DFT results

ordered In0.4Al0.6As0.4P0.6 (#8) / r²SCAN (remark: doubtful: it includes the strain energy of another functional's geometry) / mixing energy relative to In2Al3P5 and In2Al3As5 in the Imm2 structure 3.514 meV per atom